Simulation summary

Task: estimate the MACE-MPA-0 (machine-learned potential) result for the (11-20) surface of Ba2N (dibarium nitride) (R-3m) (slab thickness = 9.8 Å).
Answer: specific surface energy 0.25 J m-2

Q: What does DFT-PBEsol give for a thin (100)-oriented layer of TaGa2Al (thickness of about 8 Å, with substitution of the outermost Al by Tl)?
A: The computed band gap is 0.00 eV.

Q: What does DFT (LDA) give for a TiGeSi(001) slab (C2/c) (slab thickness = 10.8 Å) (remark: doubtful: it includes the strain energy of another functional's geometry)?
A: The specific surface energy is 2.05 J m-2.

Q: What does optB88-vdW give for the (100) surface of HfZr2Ti3N6 (C2/m) (4.7 Å film)?
A: The workfunction is 3.15 eV.

Q: What does r2SCAN+D4 give for InAlS3 (R32)?
A: The hole effective mass (harmonic mean over directions) is 0.674 mₑ.

Q: What does DFT-PBE give for the neutral cadmium self-interstitial (Cd_i) in CdTe (cadmium telluride) (cadmium-rich, 32 atoms/cell)?
A: The E_form is 1.60 eV.

Q: What does DFT-PBEsol give for a neutral tellurium monovacancy (VTe) (next to 1 Mo and 2 Re) in MoReS2Te2 (Imm2) (simulation box of 24 atoms)?
A: The D(E) averaged from about 0.4 eV below to about 0.4 eV above EF is 0.395 states/eV per atom.

Q: What does DFT (LDA) give for the (001) surface of CaC2 (calcium carbide) (Cmcm) (slab thickness = 7.1 Å)?
A: The specific surface energy is 1.84 J m-2.